Computed values

With ωB97M-V//r²SCAN+rVV10, we obtain for GaMe3 adsorbed on bare Si(100), with buckled dimers (p(2×2)) (coverage 0.85 per nm², reacted: split into GaC2H6 (on Si) and CH3 (on Si), 1 Ga-C bond opened) (remark: the same calculation in r2SCAN+rVV10 missed its lab check; other products may be lower) an adsorption energy of the reacted state relative to the gas-phase molecule (negative if exothermic) of -2.98 eV.
Calculations on Sb-doped tetragonal (P42/nmc) Hf0.5Zr0.5O2 with Sb on 6.25% of cation sites and compensating vacancies on 1.56% of O sites (fully relaxed, single Hf15Zr15Sb2O63 SQS) with HSE06 hybrid DFT (remark: not checked against measurements; the tetragonal cell is distorted, and is tetragonal only on average) yield a smallest of the three pseudocubic lattice parameters of 5.088 Å, a median of the three pseudocubic lattice parameters of 5.101 Å and a max(apc, bpc, cpc) of 5.222 Å.
With rev-vdW-DF2//r²SCAN+rVV10, we obtain for the reaction O-H* + butanal → O-(butanal·H)* on amorphous Al2O3 film surface with an areal OH density of 7.2/nm² (supercell area of 1.11 nm²) (remark: r2SCAN+rVV10 missed its lab check on barriers; one patch of a glass that a learned potential made; other bonds change too; the slab has a lower form) an ETS relative to the separated reactants of -0.07 eV.
Calculations on the gas-phase dissociative electron attachment e⁻ + SiMe(NC4H8) → Si(NC4H8)⁻ + CH3 (ligand: pyrrolidino) with ωB97M-V//ωB97X-D3(BJ) (remark: not checked against measurements; a ground state's spin is unsure) yield a thermochemical threshold Eth(0 K) of 3.09 eV.
Calculations on one N2 molecule in F-doped silicon oxide (SiOF) with 7 at.% F (amorphous Si36F8O68 model) (transition-state structure in the ring of 11 Si and 11 O forming one cell's limiting constriction, whose centre lies 2.09 Å from the nearest atom of the undistorted network, shortest contact 2.66 Å from guest N to host O) with r²SCAN+rVV10 (remark: the glass is a bond-switching model) yield an atoms-in-molecules (AIM) net molecular charge of -0.01 e, a molecular bond length of 1.112 Å, a maximum displacement d_max of any glass atom of 0.72 Å and a ΔE_strain of the amorphous host of 0.36 eV.
Calculations on wurtzite AlN with 25% B on the cation sublattice, the B atoms filling neighboring basal planes in turn (Al36B12N48 cell at zero stress, uniform ferroelectric switching through the h-BN-like structure) with DFT-LDA (remark: the same calculation in r2SCAN+rVV10 missed its lab check; real films switch at far lower fields) yield an intrinsic switching field from the maximum slope of the energy path, forward of 54.3 MV/cm and an ideal coercive field from the steepest point of the switching energy profile, backward of 54.2 MV/cm.
With r²SCAN-D4//ωB97X-D3(BJ), we obtain for the gas-phase dissociation Mo(NtBu)2Br2 → Mo(NtBu)Br2 + NtBu (remark: not checked against measurements; the double hybrid and the other functionals disagree) a bond dissociation energy at 0 K of 4.47 eV.
Calculations on an O atom (neighbours Ga at 1.85 Å (which has 4 O), Ga at 2.12 Å (4 O), In at 2.17 Å (6 O), In at 2.30 Å (6 O); 2.81 Å from the defect) at an O vacancy holding one H (charge -1; as H on metal; the missing O was bonded to 2 Ga and 1 Zn; nearest metals Zn at 1.5 Å, Ga at 1.7 Å, Ga at 2.1 Å, In at 3.3 Å and In at 3.8 Å) in amorphous InGaZnO4 of low density (5.24 g/cm³) with LAK ΔSCF on r²SCAN geometries (remark: not checked against measurements; a learned potential made the glass; metals trap two of the electrons, and in HSE06 such forms are almost never as stable as charge +1; without the cell's charged background, about 0.2 eV higher per unit of positive charge) yield a ΔBE(O 1s) relative to the O mean in the defect-free film of -0.21 eV.
Calculations on a free-standing (110)-cut membrane of rutile-structured SnO2 (P42/mnm) comprising 4 cationic layers (under -2% biaxial strain, clean surfaces) with r²SCAN+rVV10 (remark: not checked against measurements) yield a mean interplanar spacing of cation planes 1 and 2 over both film surfaces, indexed from each surface inwards of 3.413 Å and a mean interplanar spacing of cation planes 2 and 3 over both film surfaces, indexed from each surface inwards of 3.389 Å.
With B2GP-PLYP-D3(BJ)//ωB97X-D3(BJ), we obtain for the gas-phase dissociation C2H2 → CH + CH (parent molecule: acetylene) (remark: not checked against measurements) a bond dissociation energy at 0 K of 9.88 eV.
With r2SCAN meta-GGA, we obtain for interstitial H near the interface of GeO2 on Ge(001) (1.7 Å into the amorphous GeO2 from interface 1, bonded to 1 O at charge +1, bonded to 1 H at charge -1) (remark: one site in one model; one charge is only metastable; the H stays a proton, with its electrons on the stack's own atoms; the same calculation in HSE06 missed its lab check) an E(+1/0) − EV, with EV of Ge of 0.45 eV.
Calculations on an inhibitor layer of (dimethylamino)dimethyl(octyl)silane (bound by SiMe2(nOct)(NMe2) → SiC12H28N* + ½ H2) on clean (111) facet of Cu (supercell area of 1.48 nm²) with rev-vdW-DF2//r²SCAN+rVV10 (remark: r2SCAN+rVV10 missed its lab check on layers' densities and losses) yield a number of molecules per unit area at saturation (until sites run out or further molecules gain over 0.6 eV less than the first) of 1.3 molecules per nm².
Calculations on Ti on Al's site in Ru2Al3 (space group I4/mmm) (the 4e Al site) with DFT (PBEsol) (remark: not checked against measurements) yield an E_f − E_f,min for Ti sites, Ru-rich limit bounded by zero native defect formation energy of 0.19 eV, an E_f − E_f,min for Ti sites, Al-rich limit bounded by zero native defect formation energy of 0.19 eV and a formation energy relative to the most stable Ti site, at the midpoint of the chemical potential range of 0.19 eV.
Calculations on the initial uptake of bis(cyclopentadienyl)dimethylhafnium after the inhibitor butanal (100 Pa; a layer with a one-molecule gap in each cell wherever it stays) on bare W(110) surface versus an amorphous Si3N4 surface with 4.3 NH2 per nm² and 4.3 NH per nm² (precursor partial pressure 10 Pa) with transition-state theory on optB88-vdW//r²SCAN+rVV10 (no better than guessing on published processes) (remark: r2SCAN+rVV10 missed its lab check on sticking probabilities; first steps on ideal surfaces, not a film's selectivity; one patch of a glass that a learned potential made; the limits are for a further step that takes 1 s or no time; the slab has a lower form; this approach missed its lab check on selectivity; uptake on W(110) is rough) yield a lower bound on the orders of magnitude by which uptake is faster on W(110) than on Si3N4 at 350 °C of 1.4 and an upper bound on log10 of the uptake-rate ratio, W(110) to Si3N4, at 350 °C of 4.3.
Calculations on gaseous CF3C(OH)CHC(O)CH2 with ωB97M-V//ωB97X-D3(BJ) (remark: not checked against measurements) yield a first adiabatic ionization energy (cation relaxes to a rearranged structure) of 8.16 eV.
With harmonic transition-state theory on RPBE//rev-vdW-DF2, we obtain for the decomposition of adsorbed SiHBr2 to adsorbed SiHBr and adsorbed Br on the silicon-terminated (10-11) face of hexagonal MoSi2 (remark: the surface itself rearranges; an earlier saddle may be higher) a log10 kf(200 °C) in s⁻¹ of 10.3, a log10 kf(300 °C) in s⁻¹ of 10.7, a log10 kf(400 °C) in s⁻¹ of 10.9 and a log10 of the reverse reaction rate per site in s⁻¹ at unit coverages and 300 °C of 4.8.
With r²SCAN+rVV10, we obtain for the reaction Hf-O + NH3 → Hf-NH2 + H-O of one molecule with one Hf-O bond in glassy HfSiO4 (one representative bond of length 2.07 Å between the attacked Hf (bound to 6 O) and the departing O (bound to 1 Si and 2 Hf, at 100° and 141° to the bond)) (remark: a learned potential made the glass; the attacked bond doesn't fully break) a zero-point energy (ZPE) contribution to the transition state energy, referenced to the isolated molecule and the empty glass of 0.03 eV.
Calculations on the gas-phase reaction AlF3(OMe2) → AlF3 + Me2O with a collision-limit estimate on PBE0-D3(BJ) (remark: not checked against measurements) yield a log10 of an upper bound on the high-pressure rate constant in s⁻¹ at 200 °C of 1.7, a log10 of an upper bound on the high-pressure rate constant in s⁻¹ at 300 °C of 4.5 and a log10 of an upper bound on the high-pressure rate constant in s⁻¹ at 400 °C of 6.4.
With r²SCAN+rVV10, we obtain for dysprosium-doped Hf0.5Zr0.5O2, antipolar orthorhombic phase (Pbca), 12.5% of cation sites doped, 3.12% of oxygen sites vacant as compensation (fully relaxed, single Hf14Zr14Dy4O62 SQS) an average Bader charge of Dy of 2.20 e, an average Bader charge of Hf of 2.72 e, an average Bader charge of Zr of 2.68 e and an average Bader charge of O of -1.36 e.
Calculations on cyclo[C(C(CH2)(CH3))CHCHC(CH3)(O)CHCH] adsorbed on Ru(10-11) with RPBE//rev-vdW-DF2 (remark: the same calculation in rev-vdW-DF2 missed its lab check) yield a formation energy referenced to gas-phase CH4, H2O and H2 of 10.81 eV.
With r²SCAN+rVV10, we obtain for a wurtzite-phase AlN(0001) film with top and bottom IrAl(110) electrodes shorted together (8 cation planes thick, CsCl-type IrAl strained to fit the film, abrupt single-domain model, polarized from bottom to top, with one N moved from the film's outermost layer into the electrode at the bottom interface, one per 83 Å², neutral cell, planes counted from the interface that the polarization points away from) (remark: not checked against measurements; the electrode is strained by up to 5.8%; an electrode reconstructed) a defect-induced band shift in cation layer 1 with respect to the Fermi level of -0.03 eV, a defect-induced band shift in cation layer 2 with respect to the Fermi level of -0.04 eV, a defect-induced band shift in cation layer 3 with respect to the Fermi level of -0.03 eV, a defect-induced band shift in cation layer 4 with respect to the Fermi level of -0.02 eV, a defect-induced band shift in cation layer 5 with respect to the Fermi level of -0.02 eV and a defect-induced band shift in cation layer 6 with respect to the Fermi level of -0.01 eV.
Calculations on an O atom (neighbours Zn at 2.00 Å (which has 4 O), In at 2.07 Å (5 O), In at 2.18 Å (6 O), In at 2.20 Å (4 O); 2.6 Å from the defect) at an O vacancy (charge +1; the missing O was bonded to 2 In and 2 Zn; nearest metals Zn at 2.0 Å, In at 2.1 Å, In at 2.4 Å, Zn at 2.8 Å and In at 3.4 Å) in amorphous oxide with a metal composition of In:Ga:Zn = 2:1:3 with HSE06 on r²SCAN geometries (remark: not checked against measurements; a learned potential made the glass; it may ionize in a larger cell; this form is never the stable one in HSE06) yield a ¹⁷O a_iso of -68.8 MHz, a smallest-magnitude principal component of the oxygen-17 hyperfine interaction of -58.9 MHz, an intermediate-magnitude ¹⁷O A-tensor principal component of -59.5 MHz and a ¹⁷O hyperfine tensor eigenvalue of greatest magnitude of -88.1 MHz.
With transition-state theory on HSE06-D3(BJ)//r²SCAN+rVV10, we obtain for (cyclopentadienyl)trimethoxohafnium adsorbed on a full inhibitor layer of acetylacetone (enol) (bound by Hacac + NH2* → C5H7O2* + NH3; 3.4 per nm²) on a-Si3N4 with an areal density of 4.3 per nm² for NH2 and 4.3 per nm² for NH (supercell area of 1.16 nm²) (remark: not checked against measurements; one patch of a glass that a learned potential made; the slab has a lower form; with estimated vibrations) an activation energy for molecular desorption from the Arrhenius equation at 250 °C of 0.76 eV, a decadic logarithm of the molecular desorption rate constant in s⁻¹ at 150 °C of 9.2, a decadic logarithm of the molecular desorption rate constant in s⁻¹ at 250 °C of 11.0 and a decadic logarithm of the molecular desorption rate constant in s⁻¹ at 350 °C of 12.1.
With ωB97X-D3(BJ), we obtain for gaseous RhOBr⁻ (quartet, anion of: bromooxorhodium) a harmonic frequency 1 of 4 (lowest to highest) of 107 cm^-1, a harmonic frequency 2 of 4 (lowest to highest) of 108 cm^-1, a harmonic frequency 3 of 4 (lowest to highest) of 210 cm^-1 and a harmonic frequency 4 of 4 (lowest to highest) of 854 cm^-1.
With DFT (PBEsol), we obtain for polar orthorhombic ZrO2 (space group Pca2_1) with 3.12% of the cations replaced by Sc and 3.12% by Ta (zero stress, single Zr30ScTaO64 SQS cell, homogeneous polarization switching with polar and spacer layers interchanged) (remark: not checked against measurements) a relative energy of the reversed state (initial state = 0, dopants not redistributed) of -0.3 meV per formula unit and a switched charge density along c divided by two (Ps) of 54.4 μC cm⁻².
Calculations on F loss from Ta(NH)F* to give Ta(NH)* and F* on the N-terminated (10-11) facet of epsilon-TaN with harmonic transition-state theory on rev-vdW-DF2 (remark: this method missed its lab check on barriers) yield a log10 kf(200 °C) in s⁻¹ of 1.8, a log10 kf(300 °C) in s⁻¹ of 3.6, a log10 kf(400 °C) in s⁻¹ of 4.9 and a log10 of the reverse reaction rate per site in s⁻¹ at unit coverages and 300 °C of 6.8.
Calculations on beta-NbPd3 (space group Pmmn, No. 59) (r2SCAN-relaxed structure, c < a < b) with r²SCAN + SOC + Boltzmann transport with a constant mean free path (remark: not checked against measurements) yield an orbital magnetoresistance with the field perpendicular to the current (three-axis average, field × mean free path = 100 T nm) of 2.4 %, an orbital magnetoresistance with the field perpendicular to the current (three-axis average, field × mean free path = 1000 T nm) of 88 %, an orbital Δρ∥/ρ0 averaged over three axes at Bℓ = 100 T·nm of 0.44 % and an orbital Δρ∥/ρ0 averaged over three axes at Bℓ = 1000 T·nm of 7.5 %.
Calculations on the band of the Si-O stretch of OH bonded to Si (mixed with the motion of the slab's own bonds; the lower in wavenumber of 2 such; 5 modes per cell) on α-quartz SiO2(10-10) with 7.6 vicinal silanols per nm² (simulation cell of 1.3 nm²) with rev-vdW-DF2 (remark: such values missed their lab check in r2SCAN+rVV10) yield an intensity-weighted band centre (harmonic) of 869 cm^-1.
Calculations on V_Si near the HfO2/Si(001) interface (0.3 Å into the Si from interface 1, the upper (001) face of Si against HfO2, at a site bonded to 2 O + 2 Si, Fermi level at the VBM of Si, against Si) with HISS (remark: one site in one model; includes a wider rearrangement of the stack; not converged with the cell's size; not checked against measurements) yield an E_form(q = -1) of 4.71 eV and an E_form(q = -2) of 5.91 eV.
With LC-ωPBE-D3(BJ)/SMD//B3LYP-D4, we obtain for the aqueous oxidation of the Si-H bond of Si(OSiH3)2(SiH3)-H (a cluster model of silicon's native oxide) by HO2⁻ (3 extra explicit H2O, [etchant] = 1 M, multistep oxidation pathway) (remark: this method missed its lab check; no saddle was found, so a constrained structure stands in for it; in ωB97M-V/SMD it lies below a neighboring minimum, so is no barrier from that side) a Gibbs energy of activation Δ‡G for TS1 measured from the isolated reactants (formation of the Si-O bond, 25 °C) of 20.8 kJ mol⁻¹.
Calculations on molybdenum substituting for boron (Mo_B) in Al7BN8 (space group Cm, No. 8) (alloy with ordered site occupancies) with r²SCAN with HSE06 band edges (remark: such peaks were too low in GaN) yield a luminescence band maximum for radiative capture of a hole by the defect with charge 0 of 2.66 eV.
With HSE06 hybrid DFT, we obtain for a Si atom (bonded to 3 O at 1.61 to 1.65 Å and 1 C at 1.91 Å; 0.7 Å into the amorphous SiO2 from the interface) in a stack of nitrided 4H-SiC(11-20)/SiO2 stack (remark: one small model of the interface) a q_Si (IAO, ground state) of 1.65 e.